We ran r2SCAN on dolomite-type SrSn(BO3)2 [R-3] and found that its electron effective mass for density of states calculations is 0.68 mₑ, its hole density-of-states effective mass is 9.07 mₑ, its smallest splitting between the lowest and next conduction bands near the conduction band minimum is 2.63 eV, its minimum directional electron effective mass is 0.55 mₑ, its maximum directional electron effective mass is 1.12 mₑ and its splitting between the spin-up and spin-down conduction band minima is 0.00 eV.
We ran r2SCAN on clinopyroxene MgGeO3 [C2/c] and found that its electron effective mass for density of states calculations is 0.38 mₑ, its hole density-of-states effective mass is 3.18 mₑ, its smallest splitting between the lowest and next conduction bands near the conduction band minimum is 2.11 eV, its minimum directional electron effective mass is 0.37 mₑ, its maximum directional electron effective mass is 0.41 mₑ and its splitting between the spin-up and spin-down conduction band minima is 0.00 eV.
We ran r2SCAN+rVV10 on ClO2SbSr [Cmcm] and found that its electron effective mass for density of states calculations is 1.29 mₑ, its hole density-of-states effective mass is 6.31 mₑ, its smallest splitting between the lowest and next conduction bands near the conduction band minimum is 0.81 eV, its minimum directional electron effective mass is 0.55 mₑ, its maximum directional electron effective mass is 1.26 mₑ and its splitting between the spin-up and spin-down conduction band minima is 0.00 eV.
We ran r2SCAN+rVV10 on lithium chloride [P6_3mc] and found that its electron effective mass for density of states calculations is 0.52 mₑ, its hole density-of-states effective mass is 2.64 mₑ, its smallest splitting between the lowest and next conduction bands near the conduction band minimum is 2.17 eV, its minimum directional electron effective mass is 0.52 mₑ, its maximum directional electron effective mass is 0.53 mₑ and its splitting between the spin-up and spin-down conduction band minima is 0.00 eV.
When indium niobium oxide (InNbO3) [C2/m] is calculated with a calculation of effective masses (r2SCAN on HSE06's structure, without spin-orbit coupling), the electron effective mass for density of states calculations is 3.48 mₑ, the hole density-of-states effective mass is 3.32 mₑ, the ⟨mh*⟩ is 2.18 mₑ, the smallest splitting between the lowest and next conduction bands near the conduction band minimum is 0.02 eV, the minimum directional electron effective mass is 1.17 mₑ and the maximum directional electron effective mass is 10.05 mₑ.
When neodymium orthoferrite [Pnma] is calculated with r2SCAN+U, without spin-orbit coupling, at 300 K, the electron effective mass for density of states calculations is 4.07 mₑ and the hole density-of-states effective mass is 2.02 mₑ.
When GeN4SnZn2 [Pmn2_1] is calculated with r2SCAN, the electron effective mass for density of states calculations is 0.14 mₑ, the hole density-of-states effective mass is 1.42 mₑ, the smallest splitting between the lowest and next conduction bands near the conduction band minimum is 2.16 eV, the minimum directional electron effective mass is 0.13 mₑ, the maximum directional electron effective mass is 0.16 mₑ and the splitting between the spin-up and spin-down conduction band minima is 0.00 eV.
We ran r2SCAN on α-germanium telluride and found that its electron effective mass for density of states calculations is 0.48 mₑ, its hole density-of-states effective mass is 0.84 mₑ, its smallest splitting between the lowest and next conduction bands near the conduction band minimum is 0.23 eV, its minimum directional electron effective mass is 0.09 mₑ, its maximum directional electron effective mass is 0.29 mₑ and its splitting between the spin-up and spin-down conduction band minima is 0.00 eV.
We ran r2SCAN, without spin-orbit coupling, at 300 K on Ag8Ge4S7Se4Te [P1] and found that its electron effective mass for density of states calculations is 0.16 mₑ and its hole density-of-states effective mass is 2.41 mₑ.
When pyroxene-type BiGaO3 is calculated with r2SCAN+rVV10, the electron effective mass for density of states calculations is 0.36 mₑ, the hole density-of-states effective mass is 2.48 mₑ, the smallest splitting between the lowest and next conduction bands near the conduction band minimum is 1.65 eV, the minimum directional electron effective mass is 0.34 mₑ, the maximum directional electron effective mass is 0.38 mₑ and the splitting between the spin-up and spin-down conduction band minima is 0.00 eV.
We ran a calculation of effective masses (r2SCAN on HSE06's structure, without spin-orbit coupling) on Nd2S5Si [P2_1/c] and found that its electron effective mass for density of states calculations is 2.32 mₑ, its hole density-of-states effective mass is 2.17 mₑ, its ⟨mh*⟩ is 1.74 mₑ, its smallest splitting between the lowest and next conduction bands near the conduction band minimum is 0.00 eV, its minimum directional electron effective mass is 1.51 mₑ and its maximum directional electron effective mass is 1.92 mₑ.
We ran r2SCAN+U+rVV10, without spin-orbit coupling, at 300 K on β-BiFeO3 [Pnma] and found that its electron effective mass for density of states calculations is 1.95 mₑ and its hole density-of-states effective mass is 4.12 mₑ.
We ran r2SCAN+rVV10 on zirconium tin oxide (ZrSnO4) [Cmmm] and found that its electron effective mass for density of states calculations is 0.41 mₑ, its hole density-of-states effective mass is 1.75 mₑ, its smallest splitting between the lowest and next conduction bands near the conduction band minimum is 2.05 eV, its minimum directional electron effective mass is 0.37 mₑ, its maximum directional electron effective mass is 0.49 mₑ and its splitting between the spin-up and spin-down conduction band minima is 0.00 eV.
When Al2GeSe [I-42d] is calculated with r2SCAN, the electron effective mass for density of states calculations is 0.61 mₑ, the hole density-of-states effective mass is 2.10 mₑ, the smallest splitting between the lowest and next conduction bands near the conduction band minimum is 0.00 eV, the minimum directional electron effective mass is 0.36 mₑ, the maximum directional electron effective mass is 0.45 mₑ and the splitting between the spin-up and spin-down conduction band minima is 0.00 eV.
We ran r2SCAN on thallium scandium sulfide (TlScS2) [R-3m] and found that its electron effective mass for density of states calculations is 1.75 mₑ, its hole density-of-states effective mass is 0.47 mₑ, its smallest splitting between the lowest and next conduction bands near the conduction band minimum is 0.29 eV, its minimum directional electron effective mass is 0.79 mₑ, its maximum directional electron effective mass is 0.86 mₑ and its splitting between the spin-up and spin-down conduction band minima is 0.00 eV.
We ran r2SCAN on copper mercury aluminum sulfide (CuHg2AlS4) [I-4] and found that its electron effective mass for density of states calculations is 0.12 mₑ, its hole density-of-states effective mass is 2.27 mₑ, its smallest splitting between the lowest and next conduction bands near the conduction band minimum is 1.67 eV, its minimum directional electron effective mass is 0.12 mₑ, its maximum directional electron effective mass is 0.15 mₑ and its splitting between the spin-up and spin-down conduction band minima is 0.00 eV.
When cesium thallium oxide (CsTlO2) [P6_3/mmc] is calculated with r2SCAN, the electron effective mass for density of states calculations is 0.34 mₑ, the hole density-of-states effective mass is 8.72 mₑ, the smallest splitting between the lowest and next conduction bands near the conduction band minimum is 0.72 eV, the minimum directional electron effective mass is 0.35 mₑ, the maximum directional electron effective mass is 0.35 mₑ and the splitting between the spin-up and spin-down conduction band minima is 0.00 eV.
When 2H-barium nickelate is calculated with r2SCAN+U+rVV10, without spin-orbit coupling, at 300 K, the electron effective mass for density of states calculations is 6.52 mₑ and the hole density-of-states effective mass is 7.86 mₑ.
We ran r2SCAN+rVV10 on zinc hexafluorosilicate [R-3] and found that its electron effective mass for density of states calculations is 0.57 mₑ, its hole density-of-states effective mass is 10.69 mₑ, its minimum directional electron effective mass is 0.54 mₑ, its maximum directional electron effective mass is 0.59 mₑ, its splitting between the spin-up and spin-down conduction band minima is 0.00 eV and its closest approach in energy of the top valence band to the next lower band around the VBM is 0.07 eV.
When lanthanum magnesium nickel oxide (La2MgNiO6) [R-3] is calculated with r2SCAN+U+rVV10, without spin-orbit coupling, at 300 K, the electron effective mass for density of states calculations is 2.74 mₑ and the hole density-of-states effective mass is 2.90 mₑ.
When C6FeN6Sn2 [P-3] is calculated with r2SCAN+rVV10, without spin-orbit coupling, at 300 K, the electron effective mass for density of states calculations is 5.01 mₑ and the hole density-of-states effective mass is 2.94 mₑ.
When Ca12Bi7Ge12SbO48 [R-3] is calculated with r2SCAN, without spin-orbit coupling, at 300 K, the electron effective mass for density of states calculations is 1.20 mₑ and the hole density-of-states effective mass is 4.35 mₑ.
When RbBiSiS4 [P21/c] is calculated with r2SCAN, the electron effective mass for density of states calculations is 0.97 mₑ, the hole density-of-states effective mass is 5.33 mₑ, the smallest splitting between the lowest and next conduction bands near the conduction band minimum is 0.00 eV, the minimum directional electron effective mass is 0.44 mₑ, the maximum directional electron effective mass is 4.24 mₑ and the splitting between the spin-up and spin-down conduction band minima is 0.00 eV.
When Ra3GeO5 [I4/mcm] is calculated with r2SCAN, the electron effective mass for density of states calculations is 0.31 mₑ, the hole density-of-states effective mass is 6.77 mₑ, the smallest splitting between the lowest and next conduction bands near the conduction band minimum is 1.30 eV, the minimum directional electron effective mass is 0.29 mₑ, the maximum directional electron effective mass is 0.33 mₑ and the splitting between the spin-up and spin-down conduction band minima is 0.00 eV.